Computed values

Q: What does DFT (r2SCAN) give for a (11-20)-cut slab of ScPdSi (thickness ≈ 11 Å, indices referred to the ordered cell, Ag substituted for the outermost Pd)?
A: The density of states within about 0.2 eV of the Fermi energy is 0.537 states/eV per atom.

Task: estimate the DFT (PBEsol) result for PtCuZn3 [C2/c].
Answer: density of states within about 0.2 eV of the Fermi energy 0.304 states/eV per atom, arithmetic mean of the Voigt and Reuss shear moduli 45.02 GPa, E_VRH 123.0 GPa, νH 0.366, polycrystalline longitudinal sound velocity 4.329 km s⁻¹ and speed of sound (shear waves, polycrystal) 1.992 km s⁻¹

Q: What does hybrid DFT (HSE06) give for the (010) surface of HfRhAl [Pnma] (8.5 Å film)?
A: The density of states within about 0.2 eV of the Fermi energy is 0.421 states/eV per atom.

Q: What does r2SCAN+rVV10 give for the (11-20) facet of Ti2CSb [R-3m] (8.0 Å slab)?
A: The density of states within about 0.2 eV of the Fermi energy is 0.648 states/eV per atom.

Task: estimate the DFT (LDA) result for a (010)-cut slab of Co2Ni3As2 (thickness ≈ 11 Å, indices referred to the ordered cell, Ru substituted for the outermost Co).
Answer: density of states within about 0.2 eV of the Fermi energy 1.043 states/eV per atom

Q: What does WC give for the (1 1 0) facet of Hf2FeIn [P4/mmm] (4.3 Å slab)?
A: The density of states within about 0.2 eV of the Fermi energy is 0.946 states/eV per atom.

Q: What does DFT (r2SCAN) give for Pt2CuGa [I4/mmm]?
A: The density of states within about 0.2 eV of the Fermi energy is 0.240 states/eV per atom and the average Fermi velocity is 10.10 10⁵ m/s.

Q: What does DFT (r2SCAN) give for a two-dimensional structure of Sn2Se3 [R-3m] (3-layer slab)?
A: The density of states within about 0.2 eV of the Fermi energy is 0.352 states/eV per atom.

Q: What does hybrid DFT (HSE06) give for IrPtSi [F-43m]?
A: The density of states within about 0.2 eV of the Fermi energy is 0.239 states/eV per atom and the average Fermi velocity is 12.75 10⁵ m/s.

Q: What does r2SCAN-L give for a (100)-cut slab of Ca2Ni2Ge (thickness ≈ 9 Å, indices referred to the ordered cell, Ba substituted for the outermost Ca)?
A: The density of states within about 0.2 eV of the Fermi energy is 0.640 states/eV per atom.

Q: What does HISS give for the (0 0 1) facet of VMo2 [I4/mmm] (13.8 Å slab)?
A: The density of states within about 0.2 eV of the Fermi energy is 0.824 states/eV per atom.

Q: What does mBEEF give for Sr2InSn [Fm-3m]?
A: The density of states within about 0.2 eV of the Fermi energy is 0.651 states/eV per atom and the average Fermi velocity is 6.603 10⁵ m/s.

Q: What does DFT (PBEsol) give for the (100) surface of BaScAu [P4/nmm] (9.6 Å film)?
A: The density of states within about 0.2 eV of the Fermi energy is 1.507 states/eV per atom.

Task: estimate the DFT (LDA) result for Ag2Zn3Ga2 [C2/m].
Answer: density of states within about 0.2 eV of the Fermi energy 0.290 states/eV per atom

Q: What does hybrid DFT (HSE06) give for the (0 1 0) facet of CuGe2P3 [Imm2] (11.3 Å slab)?
A: The density of states within about 0.2 eV of the Fermi energy is 0.106 states/eV per atom.

Task: estimate the DFT (r2SCAN) result for Co3Pt2Al [P4/mmm].
Answer: density of states within about 0.2 eV of the Fermi energy 0.513 states/eV per atom, spin polarization around the Fermi energy -39.46 % and largest local magnetic moment (spin contribution) 2.211 μ_B

Task: estimate the DFT (PBEsol) result for Mg3RhCu2 [P4/mmm].
Answer: density of states within about 0.2 eV of the Fermi energy 0.334 states/eV per atom

Q: What does DFT (LDA) give for the (1 0 0) facet of ordered InAs0.5Sb0.5 [P4/nmm] (8.5 Å slab) (remark: doubtful)?
A: The density of states within about 0.2 eV of the Fermi energy is 0.385 states/eV per atom.

Q: What does DFT (PBEsol) give for the (0 0 1) facet of Ca2MnN3 [P-1] (11.5 Å slab)?
A: The density of states within about 0.2 eV of the Fermi energy is 0.372 states/eV per atom, the spin polarization around the Fermi energy is 30.81 % and the largest local magnetic moment (spin contribution) is 0.721 μ_B.

Q: What does r2SCAN+SOC give for the (1 0 0) facet of ordered Zr0.5Ti1.5Ge [I4mm] (5.6 Å slab)?
A: The density of states within about 0.2 eV of the Fermi energy is 1.357 states/eV per atom.

Q: What does hybrid DFT (HSE06) give for the (1 1 0) facet of MnPtCuAl [F-43m] (4.2 Å slab) (remark: doubtful)?
A: The density of states within about 0.2 eV of the Fermi energy is 0.410 states/eV per atom and the spin polarization around the Fermi energy is -15.63 %.

Q: What does MS-B86bl give for Fe3SnGe [R-3m]?
A: The density of states within about 0.2 eV of the Fermi energy is 0.374 states/eV per atom, the spin polarization around the Fermi energy is 29.49 % and the largest local magnetic moment (spin contribution) is 2.113 μ_B.

Task: estimate the MVS result for a (10-10)-cut slab of Y3PTe2 (thickness ≈ 11 Å, indices referred to the ordered cell, Se substituted for the outermost Te).
Answer: density of states within about 0.2 eV of the Fermi energy 0.504 states/eV per atom

Q: What does hybrid DFT (HSE06) give for the (110) surface of Zr5In3 [Fmmm] (12.7 Å film)?
A: The density of states within about 0.2 eV of the Fermi energy is 0.844 states/eV per atom.